At the r²SCAN level, Ca2GaSbO6 (P4/mmm) (remark: doubtful: the cell is unstable against strain in DFT) shows a shear modulus (Hill average) of 84.50 GPa, a Young's modulus (Hill average) of 218.3 GPa, an elastic constant C11 of 359.6 GPa, an elastic constant C12 of 95.93 GPa, an elastic constant C13 of 95.75 GPa and an elastic constant C33 of 286.0 GPa.
According to GGA-PBEsol, KYO2 (R-3m) has a hole mass (harmonic mean over directions) of 1.028 m_e.
At the GGA-PBE level, TiNbAl2 (R-3m) (on the lattice of TiCoAl2) shows a density of states within about 0.2 eV of the Fermi level of 0.815 states/eV per atom, a mean Fermi velocity of 3.386 10⁵ m/s, a Drude plasma energy (mean over directions) of 4.723 eV, a Drude plasma energy (in the basal plane) of 4.882 eV, a Drude plasma energy (along c) of 4.388 eV and a resistivity times mean free path, ρλ (mean over directions) of 9.347 10⁻¹⁶ Ω m².
According to GGA-PBEsol, MgTl2C2 (P-3m1) has a calculated band gap of 0.00 eV.
At the MACE-MPA-0 (machine-learned potential) level, the lanthanum scandium indium oxide La2ScInO6 (Fm-3m, no. 225) shows an energy of formation of -2.92 eV per atom.
At the MACE-MPA-0 (machine-learned potential) level, ScInN2 (R-3m) (-1% biaxial strain in the (0001) plane) shows an energy relative to the unstrained cell of 3.211 meV/atom and a mean in-plane stress, positive in tension of -4.312 GPa.
According to PBE+D3(BJ), WSSe (R3m, no. 160) has an energy of formation of -0.76 eV per atom.
At the HSE level, an ultrathin sheet of ordered GeS0.5Se0.5 (+1% uniaxial strain along a shortest lattice vector) shows a calculated band gap of 1.50 eV.